Simulation summary

| compound | case | method | remark | result |
|---|---|---|---|---|
| SiMe3Cl adsorbed on dried amorphous SiO2, with strained, exposed Si and 1.4 free OH per nm² | coverage 0.69 per nm², intact | r2SCAN+rVV10 | one small patch, and a learned potential made the glass; the surface is metastable, as it has a lower form | d_min(H···Cl) for O-H···Cl hydrogen bonds donated by the surface 2.21 Å; largest adsorption-induced change in Si-Cl bond length 0.036 Å |
| Hf(NEtMe)4 adsorbed on β-Si3N4(0001) with 6.0 OH and 6.0 NH per nm² | coverage 0.67 per nm², intact | r2SCAN+rVV10 | the surface is metastable, as it has a lower form; at best metastable, as a reacted form is lower in r2SCAN+rVV10 | d_min(H···N) for O-H···N hydrogen bonds donated by the surface 1.58 Å; largest adsorption-induced change in Hf-N bond length 0.063 Å; largest adsorption-induced change in C-N bond length 0.018 Å |
| As(OEt)3 adsorbed on hydroxylated α-Al2O3(0001), with 15.3 bridging OH per nm² | coverage 0.73 per nm², intact | r2SCAN+rVV10 | - | O-H(surf)···O hydrogen bond length (shortest, H···O) 1.89 Å; largest adsorption-induced change in As-O bond length 0.024 Å; largest adsorption-induced change in C-O bond length 0.015 Å |